First-principles data

Within RPBE on r²SCAN geometries, substitutional Li on the Ta site in amorphous Ta4N (avg. over sites) (remark: not checked against measurements; a learned potential made the glass; only 2 sites gave a value; sites were chosen for an easy hop of the host's atom) is found to have a binding energy to a neighbouring Ta vacancy (positive if they attract) of -0.18 eV and a barrier to hop into a neighbouring Ta vacancy of 0.24 eV. substitutional Y on the Ta site in amorphous Ta75Si25 (avg. over sites) was studied in RPBE on r²SCAN geometries (remark: not checked against measurements; a learned potential made the glass; only 1 site gave a value; sites were chosen for an easy hop of the host's atom), where its binding energy to a neighbouring Ta vacancy (positive if they attract) equals 0.93 eV, its barrier to hop into a neighbouring Ta vacancy equals 0.36 eV and its activation energy of the vacancy hop relative to Ta's own (barrier difference less binding) equals -1.35 eV.